C8H6F3N5O2 (#2) by r2SCAN+rVV10 => nearest neighbours (C–C) 1.38 Å
Ca3ScAg4 (#123) by r2SCAN => nearest neighbours (Sc–Ag) 2.95 Å, nearest neighbours (Ca–Ag) 3.16 Å
BaMgIn2Ga (#119) by r2SCAN => nearest neighbours (In–Ga) 2.88 Å, nearest neighbours (Mg–In) 2.88 Å, nearest neighbours (Ba–In) 3.66 Å
MgFe3Rh4 (#47) by r2SCAN => nearest neighbours (Fe–Rh) 2.54 Å, nearest neighbours (Mg–Rh) 2.61 Å
Cs2PtF6 (#164) by r2SCAN => nearest neighbours (Pt–F) 1.95 Å, nearest neighbours (Cs–F) 3.15 Å
Ba2GaBiAs (#11) by r2SCAN+rVV10 => nearest neighbours (Ga–As) 2.37 Å, nearest neighbours (Ga–Bi) 2.81 Å, nearest neighbours (Ba–As) 3.12 Å
LiBaB9O15 (#161) by r2SCAN => nearest neighbours (B–O) 1.35 Å, nearest neighbours (Li–O) 1.91 Å, nearest neighbours (Ba–O) 2.91 Å
LaMn3Ge2 (P63/mmc) by r2SCAN => nearest neighbours (Mn–Ge) 2.55 Å, nearest neighbours (Mn–Mn) 2.69 Å, nearest neighbours (La–Ge) 3.18 Å